Computed values

At the DD-PBE0 on HSE06 geometries level, a pair made of a C dopant on a B site and a S dopant on a N site in c-BN (charge +1, spin 1/2, about C3v symmetry, nucleus: B with 3 N at 1.53 to 1.54 Å and 1 S at 1.77 Å, 3.08 Å from the atom with the most spin, mean of 3 alike) shows an a_iso(¹¹B) of -6.57 MHz, a ¹¹B anisotropic hyperfine constant b (A∥ = a + 2b) of -0.47 MHz, a nuclear quadrupole coupling constant of ¹¹B of 0.65 MHz and a net spin within the atom's Voronoi cell of 0.007 electrons.
According to PBEsol on HSE06 geometries, a pair made of a B dopant on a Si site and a F dopant on an O site in hafnon (HfSiO4) (charge +1, spin 1/2, about Cs symmetry, nucleus: B with 3 O at 1.35 to 1.43 Å, part of the defect, 1.43 Å from the atom with the most spin) has an a_iso(¹¹B) of -17.0 MHz, a ¹¹B anisotropic hyperfine constant b (A∥ = a + 2b) of 2.54 MHz, a nuclear quadrupole coupling constant of ¹¹B of 3.04 MHz and a net spin within the atom's Voronoi cell of -0.011 electrons.
At the r²SCAN on HSE06 geometries level, a pair made of a B dopant on a Si site and a Be dopant on a Si site in 4H-SiC (4H polytype, charge 0, spin 1/2, on the hexagonal site of Si and the hexagonal site of Si, about C1 symmetry, nucleus: B with 4 C at 1.60 to 1.91 Å, part of the defect, 3.54 Å from the atom with the most spin) (remark: the cell is far too small for this state; in a test radical the isotropic part was over 25% off the all-electron value) shows an a_iso(¹¹B) of -3.41 MHz and a ¹¹B anisotropic hyperfine constant b (A∥ = a + 2b) of 0.53 MHz.